DFT results

compound  space group  system  functional  remark  surface energy [J/m²]  experimental value
trigonal Ca2IrZn6  P-3m1  (0001) surface plane, 17.9 Å thick film  MACE-MPA-0 (machine-learned potential)  -  0.77  -
tetragonal In3Zr  I4/mmm  (100) surface plane, 6.3 Å thick film  r²SCAN+SOC  -  1.22  -
cubic CaF2  Fm-3m  (311) surface plane, 8.2 Å thick film  PET-MAD-S 1.6 (machine-learned potential)  -  1.19  CaF2 (Fm-3m): surface energy 0.45 J/m² (experimental)
BaGa  P63/mmc  (11-20) surface, 14.0 Å film  DFT-HSE06  doubtful: it includes the strain energy of another functional's geometry  0.55  -
Ti3NbRu4  P4/mmm  (110) surface, 4.3 Å film  DFT-PBEsol  -  2.53  -
Ba2PdCuP2  P-6m2  (11-20) surface, 4.2 Å film  GAM  doubtful: it includes the strain energy of another functional's geometry  0.49  -
AgCuAl3  I4mm  (110) surface, 4.0 Å film  DFT-r2SCAN  -  1.21  -
trigonal As2O6Ra  P-31m  (10-11) surface plane, 10.4 Å thick film  HISS+SOC  doubtful: it includes the strain energy of another functional's geometry  0.55  -
cubic Al2Pd  Fm-3m  (110) surface plane, 10.4 Å thick film  DFT-PBEsol  -  1.45  -
monoclinic BiCa2F  P2_1/c  (001) surface plane, 13.8 Å thick film  HISS  doubtful: it includes the strain energy of another functional's geometry  0.41  -
trigonal CCrGaTa  P-3m1  (11-20) surface plane, 4.5 Å thick film  r²SCAN+rVV10  doubtful: it includes the strain energy of another functional's geometry  2.69  -
Sr2IrAuIn4  Amm2  (010) surface, 11.2 Å film  DFT-PBEsol  -  0.99  -
orthorhombic Pt5Ti  Cmmm  (100) surface plane, 5.8 Å thick film  AM05  doubtful: it includes the strain energy of another functional's geometry  2.60  -
LaPdSn  Pnma  (001) surface, 15.8 Å film  DFT-PBEsol  -  1.31  -
monoclinic Ag2Au5  C2/c  (001) surface plane, 14.9 Å thick film  MACE-MPA-0 (machine-learned potential)  -  0.86  -
Ti4RuAlN2  P-6m2  (11-20) surface, 7.3 Å film  r²SCAN+SOC  doubtful: it includes the strain energy of another functional's geometry  2.44  -
tetragonal RhW  P4/mmm  (101) surface plane, 11.2 Å thick film  PET-OMAD-S (machine-learned potential)  -  2.61  -
hexagonal CaOSZn  P6_3mc  (11-20) surface plane, 9.3 Å thick film  SevenNet-l3i5 (machine-learned potential)  -  0.70  -
Pt3Sn2  Pnma  (001) surface, 8.8 Å film  DFT (LDA)  doubtful: it includes the strain energy of another functional's geometry  1.24  -
tetragonal BaNi2SbSn  P4/nmm  (100) surface plane, 9.0 Å thick film  r²SCAN+rVV10  -  0.98  -
hexagonal Ga4Ge2Sc3  P-62m  (10-10) surface plane, 5.9 Å thick film  DFT-HSE06  doubtful: it includes the strain energy of another functional's geometry  0.92  -
Sr2P  R-3m  (11-20) surface, 6.7 Å film  PET-MAD-S 1.6 (machine-learned potential)  -  0.71  -
trigonal Cu3NiSi2Sr2  P3m1  (11-20) surface plane, 10.2 Å thick film  SCAN+rVV10  doubtful: it includes the strain energy of another functional's geometry  1.24  -
monoclinic H2O5V2  C2/m  (100) surface plane, 11.9 Å thick film  DFT-HSE06  doubtful: it includes the strain energy of another functional's geometry  0.60  -
rhombohedral Al5PSb4  R3m  (11-20) surface plane, 8.5 Å thick film  N12  doubtful: it includes the strain energy of another functional's geometry  0.51  -
MgSc2Co  P4/mmm  (110) surface, 6.6 Å film  DFT-PBEsol  -  1.26  -
ScTi4Ir5  P4/mmm  (110) surface, 8.3 Å film  optPBE-vdW  doubtful: it includes the strain energy of another functional's geometry  2.11  -
monoclinic CsInP2Zn  C2/m  (100) surface plane, 13.3 Å thick film  PET-OMat-S (machine-learned potential)  -  0.35  -
monoclinic Al2As4Ba2Mg  C2/m  (010) surface plane, 6.1 Å thick film  HSE12  doubtful: it includes the strain energy of another functional's geometry  0.92  -
triclinic Ag5In2Sn2  P-1  (010) surface plane, 15.2 Å thick film  HISS  doubtful: it includes the strain energy of another functional's geometry  0.52  -
cubic Ir3Ru  Pm-3m  (111) surface plane, 4.4 Å thick film  DFT-PBEsol  -  2.77  -
tetragonal SnZr2  I4/mcm  (101) surface plane, 8.7 Å thick film  DFT-HSE06  doubtful: it includes the strain energy of another functional's geometry  1.62  -